First-principles data

At the LDA level, MnPt3Ni4 in P4/mmm (remark: not the ground state; doubtful: the cell isn't fully relaxed) shows a minimum optical phonon frequency ω_min at the Γ point (imaginary modes negative) of 65.19 1/cm.

According to r2SCAN+D3(BJ), ordered GaSe0.5S0.5 in R3m (biaxially strained by -1% in the (0001) plane) has a minimum optical phonon frequency ω_min at the Γ point (imaginary modes negative) of 63.92 1/cm.

At the GGA-PBEsol level, ordered K0.5Rb2.5AgBr2 in C2/m shows a minimum optical phonon frequency ω_min at the Γ point (imaginary modes negative) of 30.02 1/cm, a mean high-frequency relative permittivity of 3.314 and a n_avg (long-wavelength limit, mean over directions) of 1.820.

At the MACE-MPA-0 (machine-learned potential) level, Ti5SnGa2O2 in Amm2 shows a minimum optical phonon frequency ω_min at the Γ point (imaginary modes negative) of 42.85 1/cm.

According to GGA-PBEsol, Rb2SiSb2 in Ibam has a minimum optical phonon frequency ω_min at the Γ point (imaginary modes negative) of 42.98 1/cm.

At the GGA-PBEsol level, Ti2Nb4Ni9 in C2/m shows a minimum optical phonon frequency ω_min at the Γ point (imaginary modes negative) of 101.3 1/cm.

At the SevenNet-0 (machine-learned potential) level, TiNi2Pt in P4/mmm shows a minimum optical phonon frequency ω_min at the Γ point (imaginary modes negative) of 91.75 1/cm.

According to EAM (force field), NiAu5 in C2/m (remark: doubtful: it relaxed to a cell whose proportions differ from the given one's by over 8%) has a minimum optical phonon frequency ω_min at the Γ point (imaginary modes negative) of 53.40 1/cm.

According to GGA-PBEsol, Al3CdBi in P2_1/m has a minimum optical phonon frequency ω_min at the Γ point (imaginary modes negative) of 29.24 1/cm.

According to GGA-PBEsol, Mg2ScNbO6 in Fm-3m has a minimum optical phonon frequency ω_min at the Γ point (imaginary modes negative) of -306.6 1/cm.

At the HSEsol level, Ta3TiC2Pb2 in P3m1 shows a minimum optical phonon frequency ω_min at the Γ point (imaginary modes negative) of 52.81 1/cm.

At the GGA-PBEsol level, NbPt2Al5 in I4/mmm shows a minimum optical phonon frequency ω_min at the Γ point (imaginary modes negative) of 79.69 1/cm.

At the PET-MAD-S 1.6 (machine-learned potential) level, NaHgTe in C2/m (remark: doubtful: it relaxed to a cell whose proportions differ from the given one's by over 8%) shows a minimum optical phonon frequency ω_min at the Γ point (imaginary modes negative) of 34.35 1/cm.

According to GGA-PBEsol, MnAl6Pb2 in P-62m has a minimum optical phonon frequency ω_min at the Γ point (imaginary modes negative) of 43.26 1/cm.

At the r2SCAN+D3(BJ) level, In2S2Se in R-3m shows a minimum optical phonon frequency ω_min at the Γ point (imaginary modes negative) of -51.35 1/cm.

At the GGA-PBEsol level, parawollastonite-type cadmium metasilicate (+1% [010] uniaxial strain) shows a minimum optical phonon frequency ω_min at the Γ point (imaginary modes negative) of 39.74 1/cm, a mean high-frequency relative permittivity of 3.422 and a n_avg (long-wavelength limit, mean over directions) of 1.850. Experimentally, unstrained CdSiO3 (orthorhombic) has a refractive index of 1.739 (at 589 nm, single value).

At the MACE-MPA-0 (machine-learned potential) level, Au6GeSO8 in I4_1/amd shows a minimum optical phonon frequency ω_min at the Γ point (imaginary modes negative) of -70.54 1/cm.

According to LDA, YNiCu in Pmma has a minimum optical phonon frequency ω_min at the Γ point (imaginary modes negative) of 84.18 1/cm.

According to PET-OMat-S (machine-learned potential), CdIrLi2 in I4/mmm has a minimum optical phonon frequency ω_min at the Γ point (imaginary modes negative) of 87.44 1/cm.

At the SevenNet-0 (machine-learned potential) level, BaCuF6 in R-3m shows a minimum optical phonon frequency ω_min at the Γ point (imaginary modes negative) of -36.64 1/cm.

According to PET-OMAD-S (machine-learned potential), MgPd5Al4 in P4/mmm has a minimum optical phonon frequency ω_min at the Γ point (imaginary modes negative) of 59.16 1/cm.

At the PET-OMat-S (machine-learned potential) level, PtNi7 in P-6m2 shows a minimum optical phonon frequency ω_min at the Γ point (imaginary modes negative) of 106.2 1/cm.

At the GGA-PBEsol level, Mn2Pd3Ni3 in Pmmm shows a minimum optical phonon frequency ω_min at the Γ point (imaginary modes negative) of 125.3 1/cm.

At the SevenNet-0 (machine-learned potential) level, Ga2Al3N3P2 in R3m shows a minimum optical phonon frequency ω_min at the Γ point (imaginary modes negative) of 48.14 1/cm.

According to GGA-PBEsol, Zr4MoIr3 in I4/mmm has a minimum optical phonon frequency ω_min at the Γ point (imaginary modes negative) of 79.75 1/cm.

At the MACE-MPA-0 (machine-learned potential) level, Co4Ni3Al in P2/m shows a minimum optical phonon frequency ω_min at the Γ point (imaginary modes negative) of 99.12 1/cm.

According to MACE-MPA-0 (machine-learned potential), In3PAs2 in P4/mmm has a minimum optical phonon frequency ω_min at the Γ point (imaginary modes negative) of -70.94 1/cm.

According to PET-OMAD-S (machine-learned potential), NbWGe2Si2 in C2/m has a minimum optical phonon frequency ω_min at the Γ point (imaginary modes negative) of 143.2 1/cm.

At the GGA-PBEsol level, Mn5Co6Ge in Immm shows a minimum optical phonon frequency ω_min at the Γ point (imaginary modes negative) of 130.4 1/cm.

At the GGA-PBEsol level, WMoAuAl5 in Pmm2 shows a minimum optical phonon frequency ω_min at the Γ point (imaginary modes negative) of 80.03 1/cm.

At the PET-OMAD-S (machine-learned potential) level, BaLi2Ga in R-3m shows a minimum optical phonon frequency ω_min at the Γ point (imaginary modes negative) of 57.97 1/cm.

According to r²SCAN, C4H14Br2CoN2O6 in P2_1/c has a minimum optical phonon frequency ω_min at the Γ point (imaginary modes negative) of 41.30 1/cm.